Task: estimate the r2SCAN with HSE06 band edges result for substitutional Cr on the Cu site in Cu3PSe3S in Cm, #8 (Wyckoff 4b, (x, y, z) = (0.02, 0.26, 0.53)).
Answer: (+1/0) defect level above the top of the valence band 0.66 eV and (+1/0) defect level below the bottom of the conduction band 0.47 eV